{"compound": "Hf2Si2O5N2 (amorphous)", "system": "reaction Si-O + HCl → Si-Cl + H-O of one molecule with one Si-O bond, lowest found in a search over such bonds", "method": "r2SCAN on r2SCAN+rVV10 geometries", "remark": "the same calculation in r2SCAN+rVV10 missed its lab check on reaction energies; a learned potential made the glass; the search is unsure in glasses with a metal; the attacked bond doesn't fully break", "net reaction energy E_rxn (reference: molecule in vacuum and empty glass matrix, negative values favorable) [eV]": 0.19}
{"compound": "amorphous InGaZnO4 with no adsorbates", "system": "band of the rock of CH3 bonded to Al (the 2nd highest in wavenumber of 4 such; one mode per cell) at the reacting site before the step AlMe2* → AlMe* + Me* (earlier: AlMe3 monomer dissociates at its bond to Me), 1.2 nm² cell", "method": "r2SCAN+rVV10", "remark": "one small patch, and a learned potential made the glass", "relative contribution of the named vibration to the band [%]": 74}
{"compound": "wurtzite AlN", "space_group": "P63mc", "system": "Y on Al's site next to Zn on Al's site, charge 0, spin 1/2, about Cs symmetry, nucleus: Al with 4 N at 1.85 to 1.91 Å, 3.38 Å from the atom with the most spin, mean of 2 alike", "method": "HSE06", "remark": "the sign means little, as η is near 1", "²⁷Al quadrupolar coupling constant [MHz]": 3.34, "quadrupolar asymmetry parameter ηQ": 0.96}
{"compound": "diamond cubic Si", "space_group": "Fd-3m", "system": "Cu_i–Ge_Si pair, charge 0, spin 1/2, about C2v symmetry, nucleus: Si with 4 Si at 2.35 to 2.36 Å, 4.8 Å from the atom with the most spin, mean of 2 alike", "method": "r2SCAN on HSE06 geometries", "remark": "probably depends on the cell's size; the isotropic part lacks core polarization", "²⁹Si isotropic hf coupling (Axx + Ayy + Azz)/3 [MHz]": -57.6, "²⁹Si anisotropic hyperfine parameter b (with A∥ = a + 2b) [MHz]": -1.87}
{"compound": "AlCV2", "space_group": "P6_3/mmc", "system": "one N atom captured by the V monovacancy, N next to 3 Al and 2 V", "method": "r2SCAN", "net Bader charge of nitrogen [e]": -2.30, "Bader atomic volume of nitrogen [Å3]": 13.5}
{"compound": "system of one F atom and an unsupported 1H-WS2 monolayer with one vacant S site in its upper face", "method": "HSE06-D3(BJ) on r2SCAN+rVV10 geometries", "remark": "barely checked against measurements", "energy released on binding the free atom at its most stable site [eV]": 3.94, "deepest-site binding energy relative to ½ F2 (negative if favourable) [eV]": -3.18, "ΔE vs a pristine-sheet adatom (deepest site) [eV]": -2.90}
{"compound": "aqueous cleavage of the Si-O bond of Si(OH)2-O in the ring Si(OH)2O(SiH2O)2 (a cluster model of strained SiO2) by F⁻ with NH4⁺", "system": "3 further explicit waters, etchant at 1 mol/L, its parts already together, associative path", "method": "ωB97M-V/SMD//B3LYP-D4", "remark": "this method missed its lab check", "electronic energy ΔE of the prereaction complex referenced to the free reactants [kJ mol⁻¹]": -56.1, "electronic energy of the Si–F bond-forming first transition state with respect to the separated reactants [kJ mol⁻¹]": -39.6, "Eel(adduct intermediate) − Eel(separated reactants) [kJ mol⁻¹]": -52.0, "electronic energy of the second saddle point (Si-O breaking) relative to the separated-reactant asymptote [kJ mol⁻¹]": -21.8, "electronic energy of the product complex relative to the isolated reactants [kJ mol⁻¹]": -50.3}
{"compound": "amorphous gallium-zinc oxide (1:5 Ga:Zn)", "system": "O atom (bonded to 1 Ga and 3 Zn; 3.93 Å from the defect) at interstitial H (charge +1; as a hydroxyl; nearest metals Zn at 2.3 Å, Zn at 2.5 Å, Zn at 2.5 Å, Zn at 2.6 Å and Zn at 2.7 Å)", "method": "r2SCAN", "remark": "not checked against measurements; a learned potential made the glass; without the cell's charged background, about 0.2 eV higher per unit of positive charge; with the core hole its sign may differ", "initial-state contribution to the O 1s binding energy shift from the average over O atoms in the defect-free film [eV]": -0.33, "initial-state O 1s core-level binding energy shift relative to the same atom in the defect-free structure [eV]": 0.13}
{"compound": "polar orthorhombic (Pca21) Hf0.5Zr0.5O2 with Ba on 3.12% of the cation sites and compensating vacancies on 1.56% of the O sites", "system": "(001) film at -2% biaxial strain, one quasi-random Zr16Hf15BaO63 cell, lowest unconstrained path found for polarization reversal in 32 formula units", "method": "LDA", "remark": "not checked against measurements", "switching barrier Eb [meV per formula unit]": 30.7}
{"compound": "gas-phase CH3CH2I activation by RuCl4 through oxidative addition to yield Ru(C2H5)Cl4I", "method": "ωB97X-D3(BJ)", "remark": "a ground state's spin is unsure", "Ru partial charge in the first reactant (Hirshfeld scheme) [e]": 0.51}
{"compound": "protonolysis reaction IrCl3(g) + HCOOH(g) → Ir(HCOO)Cl2(g) + HCl(g)", "method": "PBE0-D3(BJ)//ωB97X-D3(BJ)", "remark": "the same calculation in ωB97M-V missed its lab check on transition metals' reaction enthalpies; strong spin-orbit coupling is left out", "enthalpy change from reactants to products at 298 K [kJ mol⁻¹]": -18.5}
{"compound": "amorphous Al2O3 on an amorphous InGaZnO4 substrate", "system": "Ga atom (bonded to 3 O at 1.78 to 1.89 Å and 1 N at 1.96 Å; bonded to the added N; 4.2 Å into the amorphous InGaZnO4 from the interface) at an O vacancy with added N (charge +4; spin moment 1 μB; 3.4 Å into the amorphous InGaZnO4 from the interface) in a stack", "method": "r2SCAN ΔSCF on HSE06 geometries", "remark": "atoms' shifts narrowly missed their lab check; one small model of the interface; the mean of any spin-split line; includes a wider rearrangement of the stack; an unsure alignment; atoms move off their sites; the defect has rebonded away from its first site", "change in the same atom's Ga 2p binding energy on introducing the defect [eV]": 0.65}
{"compound": "amorphous Ga-Zn oxide (Ga:Zn = 1:2)", "system": "Ga atom (bonded to 4 O at 1.84 to 1.95 Å), defect-free, quenched sample 5", "method": "LAK on r2SCAN geometries", "remark": "such values missed their lab check; a learned potential made the glass", "⁷¹Ga C_Q [MHz]": 22.0}
{"compound": "hydroxylated w-ZnO(0001) with a bridging OH coverage of 5.6 nm⁻²", "system": "C atom (in C2H6InO; bonded to 2 H, C and In) of the adsorbed product of the step O-InEt2* + H2O → O-InEt(OH)* + C2H6 (earlier: InEt3 binds at O-H and loses Et as C2H6), coverage 0.92 per nm²", "method": "r2SCAN ΔSCF on r2SCAN+rVV10 geometries", "remark": "its lab check passed, but had no case like this; the slab has an unscreened polarization field; the slab's own field lowers the top's lines by roughly 0.2 eV against the substrate's; the product may have lower forms", "binding energy Eb of the carbon 1s level with respect to the vacuum level of the surface without adsorbates (calibrated to one measured line) [eV]": 287.73}
{"compound": "pristine Ni(111)", "system": "ordered monolayer of the phosphonic acid C12H11O3P (R-PO(OH)2 → RPO3H* + ½ H2, R = biphenyl-4-yl), 4.81 molecules per nm², 2 per cell", "method": "rev-vdW-DF2", "remark": "this kind of calculation missed its lab check", "monolayer thickness (top atom of the uncoated surface to top atom of the molecules, excluding H) [angstrom]": 10.9}
{"compound": "reaction Ni(dmap)2* → Ni(CH3N(CH3)CH2C(CH3)O)(dmap)* + H* on Al/Ni-terminated NiAl(110) precovered with 4.9 Al(CH3) per nm²", "system": "1.64 nm² cell, dmap: 1-dimethylamino-2-propoxide", "method": "harmonic transition-state theory on optB88-vdW//rev-vdW-DF2", "remark": "the same calculation in rev-vdW-DF2 missed its lab check on clean surfaces' barriers; the barrier may be too high, as the path starts above the reactants' lowest state; any barrier to entering the layer is left out", "log₁₀ of the reaction probability per gas-surface collision at 300 °C, without blocking by the layer": -2.6}